Computed values

Formula; Space group; Case; Method; Remark; Theoretical band gap reduction [eV]; Valence band maximum relative to that of the perfect crystal [eV]; CBM shift relative to the perfect crystal [eV]
cubic carborundum (SiC); F-43m, #216; intrinsic SF on (111), biaxially stretched by 2% in the plane, recurring with a period of 50 Å; r2SCAN; "not checked against measurements; a shift away from the gap comes only from the repetition; not converged with the faults' spacing"; -0.003; 0.014; 0.017
hexagonal elemental silicon (Si); P6_3/mmc, #194; (11-20) prismatic stacking fault, fault vector 1/2[1-101], fault spacing 31 Å; r2SCAN; not checked against measurements; 0.058; 0.044; -0.014